Zr3Pt2AuAl3 in #157, palladium replacing platinum, 1 of 6 replaced by r²SCAN → electronic density of states near the Fermi level (within about 0.4 eV) 0.487 states/eV per atom
RhCo3 in #221, niobium replacing rhodium, 1 of 8 replaced by HISS → electronic density of states near the Fermi level (within about 0.4 eV) 0.301 states/eV per atom, spin polarisation in the vicinity of the Fermi level -29.05 %, net spin magnetic moment per cell 54.56 Bohr magnetons, largest local spin magnetic moment μ_spin 2.200 Bohr magnetons